Computed values

The (112̄0) face of α-lithium aluminum oxide (R3̄m) (12.7-Å-thick slab) was studied in TPSS (remark: doubtful: it includes the strain energy of another functional's geometry), where its E_surf equals 2.12 J/m2.

The (11-20) surface of Ge5Si2C (P3m1) (3.8 Å film) was studied in DFT-LDA, where its E_surf equals 0.80 J/m2.